HSE run on BiGeC2NH8S4 [P21] finished: HSE06 hole effective mass along the lightest in-plane direction = 1.31 m_0, largest-to-smallest valence-band hole mass ratio in the layer plane with the HSE06 hybrid functional = 1.3